First-principles data

Q: What does HSE06-D3(BJ)//r2SCAN+rVV10 give for the reaction AlCl3(g) + H* → AlCl2* + HCl(g) (exchange with a surface group; the molecule's Cl atom bonds to the surface group's H atom, and the rest of the molecule stays on the surface) at a surface N atom on InN(000-1) with adsorbed H (H adatoms at 0.75 per surface atom, 1.30 nm² cell) (remark: not checked against measurements)?
A: The activation barrier (from the adsorbed state) is 3.11 eV, the transition-state energy (relative to the separated reactants) is -1.00 eV, the reverse barrier (from an intermediate) is 0.63 eV and the overall barrier (largest rise from any state to a later one, desorption included) is 3.41 eV.

Task: estimate the rev-vdW-DF2 result for the reaction SiClCH3* → CH3* + SiCl* on Si/Ti-terminated C54-TiSi2(131) (axes a < b < c) (remark: this method missed its lab check).
Answer: activation barrier from the adsorbed reactant 1.33 eV

Q: What does rev-vdW-DF2 give for the reaction AlCpI* → Al(Cp)* + I* on Al-terminated NiAl(100) (remark: this method missed its lab check; an adsorbate's ring lies on the surface, and has nearly left its metal)?
A: The activation barrier from the adsorbed reactant is 0.15 eV.

Task: estimate the HSE06-D3(BJ)//r2SCAN+rVV10 result for the reaction AsH3(g) → AsH2* + H* (dissociative adsorption; AsH2 goes to the B atom and H to the Ge atom) at the two atoms of one dimer (bare Ge and bare B) on adsorbate-free Ge(001)-(2×1) (2.56 nm² supercell) (remark: not checked against measurements).
Answer: adsorption energy before reaction (negative if bound) -1.14 eV, reaction energy (from the separated reactants to the product) -1.76 eV and reaction energy (from the separated reactants to the product, at the best site found) -2.12 eV

Q: What does RPBE molecular dynamics give for one impact of a neutral 15 eV Ar atom on a-SiO2 with F (reconstructed) (incident along the normal, aimed at a point 0.1 Å from the highest atom, which is F, on a line that passes 0.10 Å from F 0.8 Å above the top and 1.02 Å from Si 0.4 Å below the top, slab at 0 K) (remark: not checked against measurements; one trajectory, not a mean; a learned potential made the glass)?
A: The number of the slab's bonds left broken (between the atoms that remain, after relaxing) is 1 and the number of new bonds in the slab (between the atoms that remain, after relaxing) is 2.

Q: What does DFT-r2SCAN give for an O atom (bonded to 1 Ga and 2 Zn; 2.54 Å from the defect) at interstitial H (charge -1; as H on metal; nearest metals Zn at 1.6 Å, Zn at 1.7 Å, Zn at 2.8 Å, Zn at 3.1 Å and Zn at 3.2 Å) in Ga-Zn-O in the amorphous phase (Ga:Zn at. ratio 1:5) (remark: such values missed their lab check; a learned potential made the glass; usually not the lowest form at this charge; includes a lasting rearrangement of the glass; the sign means little, as η is near 1)?
A: The quadrupole coupling C_Q of ¹⁷O is -4.18 MHz and the field-gradient asymmetry η is 0.97.

Q: What does r2SCAN+rVV10 give for the reaction Al-O + CH3OH → Al-OCH3 + H-O of one molecule with one Al-O bond in amorphous LaAlO3 (at one 1.81 Å bond picked as typical, with the attacked Al bonded to 4 O, and the leaving O to 2 Al and 2 La at angles of 94°, 97° and 158° to the bond) (remark: a learned potential made the glass; other bonds change too)?
A: The zero-point correction to the energy of the molecule beside the bond before it reacts (relative to the free gas and the empty glass) is 0.10 eV.

Task: estimate the PBEsol on r2SCAN+rVV10 geometries result for a (10-10) slab in vacuum with 6 cation layers cleaved from bulk wurtzite ZnO (space group P6_3mc) (2×1, bare, 1 Ca for Zn per cell (34 Å²), dopants in the topmost cation layer) (remark: the same calculation in r2SCAN+rVV10 missed its lab check).
Answer: segregation energy from the film's middle (negative if favorable) -0.370 eV per Ca

Task: estimate the harmonic transition-state theory on rev-vdW-DF2 result for the reaction NiCp2* → Ni(cyclo[CCHCHCHCH])(Cp)* + H* on Ni/Si-terminated NiSi(111) precovered with 5.2 Cl per nm² (1.54 nm² cell) (remark: this method missed its lab check on clean surfaces' barriers; the layer rearranges into a higher form than its reference, and a lower one may exist; the search may have missed a lower arrangement of the layer; any barrier to entering the layer is left out; may be too fast, as any rise to the separated fragments isn't counted).
Answer: log10 of the reaction probability per collision from the gas (300 °C, if the layer doesn't block it) -3.8

Task: estimate the HSE06 on r2SCAN geometries result for an In atom (with a share of the trapped electrons; neighbours O at 2.08, 2.16, 2.24 and 2.33 Å; nearest metal In at 2.91 Å; 1.9 Å from the defect) at an O vacancy with one H 2.5 Å away (charge -1; as H on metal; the missing O was bonded to 2 In, 1 Ga and 1 Zn; the metals nearest to the vacant site are In at 1.8 Å, In at 1.9 Å, Ga at 2.3 Å, Zn at 2.5 Å and Zn at 3.7 Å) in a-InGaZnO (In:Ga:Zn = 1:3:2) (remark: such values missed their lab check, which had only other elements; a learned potential made the glass; metals trap two of the electrons, and in HSE06 such forms are almost never as stable as charge +1).
Answer: quadrupole coupling C_Q of ¹¹⁵In -238 MHz and field-gradient asymmetry η 0.71

Q: What does ωB97M-V//r2SCAN+rVV10 give for the reaction H(g) + H* → H2(g) (abstraction by a radical) at a surface N adatom on H-terminated AlN(0001)-(2×2) with N adatoms (1.00 nm² supercell) (remark: not checked against measurements)?
A: The reaction energy (from the separated reactants to the separated products) is 0.63 eV, the reaction energy (from the separated reactants to the adsorbed products, before desorption) is 0.58 eV and the desorption energy of the gaseous product is 0.05 eV.

Q: What does optB86b-vdW on r2SCAN geometries give for vacancy-mediated In diffusion in AlTiN2 [I41/amd, #141] (alloy with ordered site occupancy, diffusing atom at a N lattice site, forming a pair with a missing N atom) (remark: not checked against measurements)?
A: The solute-vacancy binding energy (positive if they attract) is 1.47 eV.